First-principles data

We ran PBEsol+D3(BJ) on La2BiSbO8 in C2 (remark: doubtful: it includes the strain energy of another functional's geometry) and found that its energy of mixing ΔE<sub>mix</sub> (reference states: LaBiO<sub>4</sub> and LaSbO<sub>4</sub>, both in space group C2/c) is 5.376 meV atom⁻¹.